First-principles data

| Crystal | Symmetry | System | Theory | Remark | Result |
|---|---|---|---|---|---|
| W-Ru-Co compound W₆RuCo | Pm3̄, no. 200 | - | HSE06 hybrid DFT | - | volume 14.9 Å³ per atom |
| Sr2Al2Si2P3N3 | P1 | - | HSE06 hybrid DFT | - | calculated band gap 2.44 eV |
| magnesium mercury oxide (Mg₃HgO₄) | Imm2, no. 44 | - | DFT (PBEsol) | - | hole mass (harmonic mean over directions) 1.984 m_e; shear modulus (Hill average) 23.55 GPa; Young's modulus (Hill average) 66.37 GPa; Poisson's ratio (Hill average) 0.409; longitudinal speed of sound in a polycrystal 5.244 km/s |
| Al₂AgAsSe₂ | I4̄m2, no. 119 | - | r2SCAN meta-GGA | without LO-TO splitting | top optical phonon 405 cm⁻¹ |
| Ti-Au-In compound Ti₃Au₂In | P4/mmm, no. 123 | - | HSE06 hybrid DFT | - | calculated band gap 0.00 eV |
| Ba3Ca | Fm-3m | - | WC | - | volume 49.5 Å³ per atom |
| ZrCu₂SeS₂ | Cm, no. 8 | - | DFT (PBEsol) | - | bulk modulus 59 GPa |
| Ag2HgGeTe4 | I-42m | - | r2SCAN meta-GGA | - | volume 32.3 Å³ per atom |
| Pb₅SSe₂Te₂ | I4mm, no. 107 | - | DFT (PBEsol) | without LO-TO splitting | top optical phonon 194 cm⁻¹ |
| Ca-Au compound Ca₂Au | Cmce, no. 64 | uniaxial strain ε = -1% along [100] | r2SCAN meta-GGA | - | longest distance from Ca to its first shell of neighbours 2.952 Å |
| calcium lanthanum palladium antimonide (CaLaPd₂Sb₂) | P3̄m1, no. 164 | - | PET-OMat-S (machine-learned potential) | - | volume 25.3 Å³ per atom |
| Pt₃PdTi₂Zr₂Si₄ | Fmm2, no. 42 | - | r2SCAN+D3(BJ) | - | mean electron mass 0.62 electron masses |
| In₄As₃Sb | R3m, no. 160 | - | MACE-MPA-0 (machine-learned potential) | - | lowest optical phonon at the zone centre (negative if imaginary) 29.94 cm⁻¹ |
| Sr-Zr-Co compound SrZrCo₂ | P4/mmm, no. 123 | - | DFT (PBEsol) | - | density of states within about 0.2 eV of the Fermi level 0.756 states/eV per atom; mean Fermi velocity 2.364 10⁵ m/s; spin polarisation near the Fermi level -6.05 %; largest spin moment on one atom 0.283 μB |
| copper oxide (Cu₃O) | P3̄1m, no. 162 | - | DFT (PBEsol) | - | volume 10.6 Å³ per atom |
| LaF₂Cl | R3̄m, no. 166 | - | DD-RSH-CAM | - | calculated band gap 9.44 eV |